Simulation summary

When Li3AlP2 in Ibam is calculated with r2SCAN+SOC, the effective mass of electrons is 0.69 mₑ.